## K2MnCl4 (potassium tetrachloromanganate(II)) in I2_12_12_1
r2SCAN+U results
magnetic moment: 0.00 μ_B/atom

## Pt4YSrSi4 in P4mm
DFT-r2SCAN results
magnetic moment: 0.00 μ_B/atom

## UPa3Sb5 in P6_3/mcm
DFT-PBE results
magnetic moment: 0.72 μ_B/atom

## CoF3 in P-1
r2SCAN+U results
magnetic moment: 0.00 μ_B/atom

## LiPbGaF6 in P312
r2SCANh results
magnetic moment: 0.00 μ_B/atom

## Mg3PoSe2 in Cc
r2SCAN+rVV10 results
magnetic moment: 0.00 μ_B/atom

## CrSc2FeN4 in C2
HSE06+D3 results
magnetic moment: 0.00 μ_B/atom

## Ir3Se5I in Cm
r2SCAN+D4 results
magnetic moment: 0.00 μ_B/atom

## MoW2Te6 in Cm
r2SCAN+rVV10 results
magnetic moment: 0.00 μ_B/atom

## FeMnMgF6 in P-42_1m
r2SCAN+U results
magnetic moment: 0.00 μ_B/atom

## PuLi2O3 in Cmmm
DFT-r2SCAN results
remark: the magnetic order is undecided
magnetic moment: 0.67 μ_B/atom

## Ca2B6O11 (dicalcium hexaborate) in P4bm
DFT-r2SCAN results
magnetic moment: 0.00 μ_B/atom

## MnRbF4 in P4/mmm
DFT-PBE results
magnetic moment: 0.67 μ_B/atom

## Be4TaHfC4 in P-3m1
DFT-r2SCAN results
magnetic moment: 0.00 μ_B/atom

## SrGaO4B in P-6
DFT-r2SCAN results
magnetic moment: 0.00 μ_B/atom

## ReSeS (rhenium sulfide selenide) in P-1
vdW-DF3-opt2 results
magnetic moment: 0.00 μ_B/atom

## HfPt5As in P4/mmm
DFT-r2SCAN results
magnetic moment: 0.00 μ_B/atom

## Cu2Cs3Br5 in Cmcm
r2SCAN+rVV10 results
magnetic moment: 0.00 μ_B/atom

## UCI in C2/m
r2SCAN+rVV10 results
magnetic moment: 0.00 μ_B/atom

## Ni2P2O7 (nickel pyrophosphate) in P-31m
DFT-r2SCAN results
magnetic moment: 0.00 μ_B/atom

## WLaO3N in Cc
r2SCAN+rVV10 results
magnetic moment: 0.00 μ_B/atom

## Rb3AuPb4 in Pmmn
DFT-r2SCAN results
magnetic moment: 0.00 μ_B/atom

## Cs2Mn3Te4 in Ibam
r2SCAN+rVV10 results
magnetic moment: 0.00 μ_B/atom

## GaNiY in P-62m
DFT-r2SCAN results
magnetic moment: 0.00 μ_B/atom